DFT results

Within dielectric-dependent range-separated hybrid r2SCAN, Hf-site Zr in free-standing 1T-HfS2 single layer is found to have a most stable charge with Fermi level in mid gap of 0.00 e and an only stable charge of 0.00 e. Within r2SCAN+rVV10, the reaction O-H* + Hf(NMe2)4 → O-Hf(NMe2)3* + HNMe2 (Hf(NMe2)4 = tetrakis(dimethylamido)hafnium) at a full inhibitor layer of aniline (bound by aniline + OH* → C6H6N* + H2O; 4.2 per nm²), less one molecule per cell, on amorphous HfO2 with 6.7 OH/nm² (1.19 nm² supercell) (remark: not checked against measurements; a surface atom is drawn up, over an unknown barrier; an unconfirmed saddle; one patch of a glass that a learned potential made) is found to have a transition-state energy (relative to the separated reactants) of 0.30 eV, an activation barrier (from the adsorbed state) of 1.23 eV and a shift of the transition-state energy by the inhibitor (inhibited less uninhibited surface, each at its best site) of 2.35 eV.